First-principles data

Formula, Theory, Remark, Calculated E_g (without band tails) [eV]
Ga14Ge17As9Te28.8Se31.2 glass (at.%), r²SCAN+D3, a learned potential made the glass, 1.264
amorphous Ge9Sb8Te70.5Se12.4, HSE06, a learned potential made the glass, 1.363
amorphous As39Ga9Se30.2Te21.8, r²SCAN+D3, a learned potential made the glass, 1.338
Si15Se85 glass (at.%), HSE06, a learned potential made the glass, 2.471
amorphous As14Ge6Te80, HSE06, a learned potential made the glass, 1.268
Ge30Se70 glass (at.%), HSE06, a learned potential made the glass, 2.403
Ge6As21Sb13S60 glass (at.%), HSE06, a learned potential made the glass, 2.643
As50Te50 glass (at.%), HSE06, a learned potential made the glass, 1.424
As30Sb20Te23.5Se26.5 glass (at.%), HSE06, a learned potential made the glass, 1.581
amorphous Ge38Ga6S33Se23, r²SCAN+D3, a learned potential made the glass, 1.786
Ga7As50S43 glass (at.%), HSE06, a learned potential made the glass, 2.065
Si7As40Te20.7Se32.3 glass (at.%), HSE06, a learned potential made the glass, 1.877
amorphous Ge30Sb19Si9Se42, HSE06, a learned potential made the glass, 1.590
amorphous Si13Ga8Se50.6Te28.4, HSE06, a learned potential made the glass, 1.694
Ge21Si8Sb24Se47 glass (at.%), HSE06, a learned potential made the glass, 1.695
Si18Sb16Te52.1Se13.9 glass (at.%), HSE06, a learned potential made the glass, 1.699